First-principles data

Formula & Symmetry & Functional & ΔEf [eV atom⁻¹] \\
\hline
MgAuZn & P63/mmc & r2SCAN & -0.42 \\
Ho₃Mn₃Ga₂Si & No. 189 & r2SCAN & -0.55 \\
Sc₂IrZn₁₆ & No. 160 & r2SCAN & -0.24 \\
Mn₂AlO₆ & No. 162 & r2SCAN+U & -2.06 \\
Cu₂Co₃MnO₈ & No. 212 & r2SCAN+U & -1.26 \\
Sr₃WN₃ & No. 176 & r2SCAN & -0.97 \\
Y₅Cu₂Sn & No. 140 & r2SCAN & -0.39 \\
Na₃AlCr₂Se₆ & No. 12 & r2SCAN & -1.13 \\